Simulation summary

Task: estimate the HSE06 hybrid DFT result for Cs2CaAg2(SCN)6·2H2O (P21/c).
Answer: calculated lowest direct bandgap 4.50 eV and calculated band gap with SOC 4.44 eV

Q: What does r²SCAN+rVV10 give for Cu2GaAlTe4 (I-4)?
A: The E(VB) − E(VB−1) is 0.00 eV.

Q: What does r²SCAN+rVV10 give for Tl3PaPu2Te6 (C2/m)?
A: The density of states at the Fermi energy including spin-orbit interaction is 0.77 per eV per atom.

Q: What does r²SCAN+rVV10 give for C22H24Cd2N10O12S2 (P-1)?
A: The ⟨V_Bader⟩(Cd) is 14.5 Å³, the ⟨V_Bader⟩(C) is 10.1 Å³, the ⟨V_Bader⟩(O) is 15.0 Å³, the ⟨V_Bader⟩(N) is 12.2 Å³, the ⟨V_Bader⟩(H) is 5.9 Å³ and the ⟨V_Bader⟩(S) is 21.2 Å³.

Task: estimate the r2SCAN meta-GGA result for MgMo4Rh5 (P4/mmm).
Answer: resistivity–mean free path product along the worst axis 14.3 ×10⁻¹⁶ Ω m²

Q: What does r2SCAN meta-GGA give for Mn6NiPt (P4/mmm)?
A: The Fermi-level DOS projected onto Mn 3d orbitals (per eV per Mn atom) is 0.35, the Fermi-level DOS projected onto Ni 3d orbitals (per eV per Ni atom) is 0.22 and the Fermi-level DOS projected onto Pt 5d orbitals (per eV per Pt atom) is 0.095.

Q: What does r²SCAN+U+rVV10 give for NaWBr6 (C2/c)?
A: The ΔEf is -0.79 eV per atom.

Q: What does r2SCAN meta-GGA give for La2Ir2Si2B (C2/m)?
A: The L* is 72, the redness (a*) is -1, the colour coordinate b* is 0.00 and the chroma (C*ab) is 1.

Q: What does r2SCAN meta-GGA give for HoErO2Se (P21/m)?
A: The E(VB) − E(VB−1) is 0.09 eV.

Task: estimate the HSE06 hybrid DFT result for Zn3Cr4PaO12 (Im-3).
Answer: calculated band gap Eg 0.00 eV

Task: estimate the r2SCAN meta-GGA result for ZrMn3P2 (C2/m).
Answer: nearest-neighbour bond length d(Mn–P) 2.21 Å and nearest-neighbour bond length d(Zr–P) 2.73 Å

Q: What does HSE06 hybrid DFT give for Os2OF8 (C2/m)?
A: The calculated band gap Eg is 3.12 eV.

Task: estimate the r²SCAN+rVV10 result for C13H11ClCuN3 (Cmc21).
Answer: n-type DOS effective mass 9.3 m0, conduction-band effective DOS at 300 K 7.2e+20 cm^-3, energy separation between the two lowest conduction bands 0.16 eV, hole eff. mass 9.6 m0, valence band DOS mass 11 m0 and effective density of states for holes at T = 300 K 9.6e+20 cm^-3

Q: What does r2SCAN meta-GGA give for LaY2Cu2 (P4/mbm)?
A: The ⟨V_Bader⟩(La) is 30.3 Å³, the ⟨V_Bader⟩(Y) is 19.3 Å³ and the ⟨V_Bader⟩(Cu) is 26.6 Å³.

Task: estimate the r²SCAN shifted to the HSE06 gap result for Ba3Sn2 (P43212).
Answer: ordinary refractive index at 589 nm 3.57 and c-axis refractive index at 589 nm 3.13

Task: estimate the r2SCAN meta-GGA result for La3Al2Sn4 (C2/m).
Answer: electric field gradient (EFG) Vzz at aluminum nuclei -0.31 ×10²¹ V/m², EFG asymmetry parameter η at the Al site 0.77, magnitude of the Al quadrupole coupling constant 1.09 MHz and highest ν_NQR(Al) 0.299 MHz